Computed values

Compound; Symmetry; System; Method; Remark; Result
Cl-substituted β-Si3N4(0001) (rearranged, initially clean, 1.3 N replaced per nm², 3 Cl per replaced N); -; cell area 1.50 nm²; r2SCAN+rVV10; "a rebuilt layer, which a real surface needn't reach; from a provisional projection"; "mean ICOHP of the intact Si–N back bonds before modification, for surface Si bonded to 1 Cl of the added atoms -7.50 eV; mean ICOHP of the intact Si–N back bonds after modification, for surface Si bonded to 1 added Cl -7.94 eV"
zincblende GeSi; -; Se substitutional on Ge, ordered model, q = +2; HSE06; from a small supercell, whose images affect the defect strongly; "distance between Se and its 4 nearest Si neighbours 2.52 Å; radial force constant kr between Se and each of its 4 nearest Si neighbours 2.6 eV/Å²"
CuAl2; I4/mcm, tetragonal; Cl interstitial defect, most stable position, Cl coordination: 4 Al, Cl source: Cl2(g); PBEsol on rescaled r2SCAN geometries; not checked against measurements; "dissolution energy neglecting zero-point vibrations 1.17 eV; zero-point-corrected dissolution energy (zero-point term from r²SCAN) 1.19 eV"
atomic H adsorbed on Ru(0001) precovered with 1.9 (EtCp) per nm²; -; 1.59 nm² cell; rev-vdW-DF2; this method missed its lab check on clean surfaces; energy of formation from H2(g) -0.61 eV